DFT results

Within r2SCAN molecular dynamics, the recoil ejection of Cl from the surface of initially clean TiN(100) with 11.2 Cl atoms added per nm² (outward normal impulse on an outermost chlorine atom bound to 1 surface titanium atom, recoil energy 3.312 eV, one trajectory in a 0.71 nm² simulation cell at 0 K) (remark: the fragment may still share charge with the slab where its flight was stopped) is found to have a local magnetic moment in the atomic spheres of the Cl at 14.25 fs of 0.00 μ_B, a local magnetic moment in the atomic spheres of the Cl at 27.6 fs of 0.00 μ_B, a local magnetic moment in the atomic spheres of the Cl at 47.24 fs of 0.24 μ_B and a local magnetic moment in the atomic spheres of the Cl at 72.51 fs of 0.38 μ_B.
The recoil ejection of Cl from the surface of initially clean Cu(111) surface with Cl at a coverage of 1.5 × 10¹⁴ cm⁻² (outermost Cl atom with 3 Cl-Cu bonds to the surface, 3.672 eV recoil along the outward surface normal, 0.66 nm² cell, 0 K, single trajectory) was studied in r2SCAN molecular dynamics, where its local magnetic moment in the atomic spheres of the Cl at 13.45 fs equals 0.00 μ_B, its local magnetic moment in the atomic spheres of the Cl at 25.25 fs equals 0.00 μ_B, its local magnetic moment in the atomic spheres of the Cl at 42.32 fs equals 0.00 μ_B, its local magnetic moment in the atomic spheres of the Cl at 64.02 fs equals 0.00 μ_B and its local magnetic moment in the atomic spheres of the Cl at 85.92 fs equals 0.00 μ_B.
Within r2SCAN molecular dynamics, the recoil ejection of Cl from the surface of Si0.5Ge0.5(100)-(2×1):Cl surface with one Cl bonded to each dimer atom (outward normal impulse on an outermost chlorine atom bound to 1 surface germanium atom, recoil energy 4.012 eV, one trajectory in a 1.22 nm² simulation cell at 0 K) is found to have a local magnetic moment in the atomic spheres of the Cl at 13.2 fs of 0.00 μ_B, a local magnetic moment in the atomic spheres of the Cl at 25.19 fs of 0.00 μ_B, a local magnetic moment in the atomic spheres of the Cl at 43.29 fs of 0.00 μ_B, a local magnetic moment in the atomic spheres of the Cl at 66.33 fs of 0.45 μ_B and a local magnetic moment in the atomic spheres of the Cl at 94.15 fs of 0.52 μ_B.